Formula & Space group & System & Functional & Remark & Result \\
\hline
thulium & - & slab model of the (001) surface, ≈8 Å thick, Tm → La substitution at the outermost Tm sites & PBEsol+SOC & - & largest on-site spin moment 1.172 μB; largest magnitude of the atomic orbital moment μ$_L$ 2.004 μB \\
Sr$_3$Cu$_4$As$_4$ & P$\bar{3}$m1 & La$_{\mathrm{Sr}}$ (site 2 of 2), site fraction 1/9 & r²SCAN & - & unit cell dimension a 4.181 Å; lattice parameter c 15.60 Å; average of the 12 shortest interatomic distances from the doping site 3.245 Å; ΔV/V (per-atom volumes) -0.416 % \\
Fe$_2$PdPt$_5$ & I4/mmm & - & DFT-LDA & not the ground state & net spin moment 1.02 μB/atom \\
WRh$_2$ & Pnma & (010) surface plane, thickness t = 4.3 Å & WC & doubtful: it includes the strain energy of another functional's geometry & surface formation energy 2.88 J m-2 \\
Na$_3$TlI$_4$ & Cmmm & Te$_{\mathrm{I}}$ (next to 5 Na and 1 Tl), Te doping level: 12.5% & r²SCAN & - & net spin magnetic moment per cell 1 μB; largest on-site spin moment 0.326 μB \\
NiCu$_2$Al$_2$ & - & slab model of the (0001) surface, about 10 Å thick, orientation given in the ordered crystal's axes, with magnesium in place of the outermost aluminum & r²SCAN & doubtful & largest on-site spin moment 0.216 μB \\
RbScTe$_2$ & R3m & Sb$_{\mathrm{Te}}$ (site 2 of 2), site fraction 1/14 & vdW-DF-cx & doubtful: it includes the strain energy of another functional's geometry & substitution energy 1.75 eV \\
Ca$_2$Pd$_2$Cu & Immm & - & HSE & - & calculated bandgap 0.00 eV \\
Sr$_2$OTe & Cmcm & (110) surface plane, thickness t = 12.2 Å & DFT-LDA & doubtful: it includes the strain energy of another functional's geometry & surface formation energy 0.72 J m-2 \\
HfTa$_6$Mo$_2$ & C2/m & (100) surface plane, thickness t = 9.8 Å & rev-vdW-DF2 & doubtful: it includes the strain energy of another functional's geometry & surface formation energy 3.31 J m-2 \\
Sc$_6$Au$_5$Ag & - & slab model of the (010) surface, roughly 7 Å in thickness, a {110} face of the cubic parent, outermost gold substituted with copper & r²SCAN & doubtful & density of states within about 0.2 eV of the Fermi energy 0.942 states/eV per atom \\
SrPSe$_3$ & P2$_1$/c & (110) surface plane, thickness t = 9.2 Å & r²SCAN & - & electron affinity χ 4.83 eV \\
Rh$_2$AgSn$_2$ & P4/mbm & - & BEEF-vdW & doubtful: it includes the strain energy of another functional's geometry & heat of formation -0.29 eV atom⁻¹ \\
Ga$_2$AlAsSb$_2$ & Pm & Zn$_{\mathrm{Ga}}$ (site 1 of 4), site fraction 1/8 & GGA-PBEsol & - & substitution energy 0.48 eV \\
LiNbO3-type zinc metagermanate & - & Fe$_{\mathrm{Ge}}$, site fraction 1/8 & r²SCAN & - & unit cell dimension a 5.020 Å; lattice parameter c 13.11 Å; average of the 6 shortest interatomic distances from the doping site 1.955 Å; ΔV/V (per-atom volumes) 0.575 % \\
La5Si3O & Fmmm & N substituting for O, 1 in 4 & r²SCAN & - & substitution energy 3.09 eV \\